Simulation summary

tetragonal KTl15Bi4 [P4/mmm, No. 123] / r2SCAN+rVV10 / calculated density: 10.76 g cm⁻³ / energy relative to competing phases: 13 meV atom⁻¹ / atomisation energy per atom: 2.38 eV atom⁻¹ / DOS at the Fermi level: 0.34 per eV per atom
rhombohedral Ca4DyO5 [R-3m, No. 166] / r²SCAN / calculated density: 4.88 g cm⁻³ / energy relative to competing phases: 51 meV atom⁻¹ / DOS at the Fermi level: 0.10 per eV per atom